Calculated properties

compound  symmetry  system  theory  remark  result
AlBN₂  Amm2, #38  -  r²SCAN  doubtful: it includes the strain energy of another functional's geometry  ΔH_mix relative to BN (P6̄m2) and AlN (P6̄m2) 209.5 meV atom⁻¹
MgZn2O3  P3m1  neutral Mg-on-Zn antisite (site 3 of 4), 36-atom cell  PBEsol  -  mean outward NN displacement Δr around the defect -0.007 angstrom; maximum change in position of a host atom 0.018 angstrom